DFT results

We ran HSEsol on a (100) slab of IrRhCo2 (I-4m2) (t_film = 3.6 Å) and found that its net magnetic moment is 1.63 μB per atom.